Calculated properties

| Crystal | Case | Functional | Remark | Result |
|---|---|---|---|---|
| tellurium substituting for arsenic at the Pt(001)/GaAs(001) interface | 1.56·10¹⁴ at./cm² | r2SCAN | the reference site may not be converged; a lone dopant may differ; an idealized interface; this method failed its lab check on Si and Ge | impurity segregation energy (interface minus bulk GaAs) -1.25 eV |
| Zr-terminated SrZrO₃(101) covered by Li(110) | - | r2SCAN+rVV10 | - | interfacial distance 1.63 angstrom |
| Pnma CaH2(100) on Pmc21 InGaN2(110) [wurtzite (10-10)] | - | r2SCAN+rVV10 with HSE06 band edges | - | VBM of the film relative to the substrate -1.00 eV; CBM of the film relative to the substrate 1.54 eV |
| cubic Si(110)/cubic K₂SiF₆(110) interface | - | r2SCAN+rVV10 with HSE06 band edges | - | VBM of the film relative to the substrate 6.44 eV; CBM of the film relative to the substrate -2.65 eV |
| cubic LaRu₂(110) on an orthorhombic HfGeTe₄(010) substrate | - | r2SCAN+rVV10 | this method failed a lab check: work of separation | W_sep 1.57 J/m^2 |
| Au(111) on Sn-ended SrSnO3(010) (orthorhombic perovskite structure) | - | r2SCAN+rVV10 | - | interfacial distance 2.27 angstrom |
| amorphous-SiO₂/mostly crystalline HfO₂ interface with an oxide layer of La and Lu in a 75:25 ratio | - | r2SCAN | a learned potential made the glass | threshold voltage shift ΔVth -0.518 V; added thickness 2.820 angstrom; energy difference ΔE per cation relative to the parent oxide crystal -0.370 eV |
| hexagonal NiSb(101̄0)/orthorhombic Sb₂S₃(101) | - | r2SCAN+rVV10 with HSE06 band edges | this method failed a lab check: a barrier's change between two metals on one substrate | ΦBn 0.44 eV; ΦBp 1.34 eV |